{"compound": "PbSb2O6-type calcium metaantimonate", "method": "HSE06", "κ_lat (a axis, 300 K, HSE06 BTE) [W m-1 K-1]": 16.95, "HSE06-BTE κl ∥ b at 300 K [W m-1 K-1]": 16.95, "HSE06 lattice thermal conductivity κ_lat in the c direction at 300 K from the phonon Boltzmann equation [W m-1 K-1]": 5.52, "phonon MFP at 50% of cumulative κL at 300 K from the HSE06 Boltzmann transport equation [nm]": 46.0, "mean phonon thermal conductivity κph at 300 K for isotopically pure material (Boltzmann transport, HSE06) [W m-1 K-1]": 13.30, "proportion of heat-carrying phonon scattering due to 4-phonon interactions at 300 K (Peierls-Boltzmann equation, HSE06 hybrid functional) [%]": 4.6}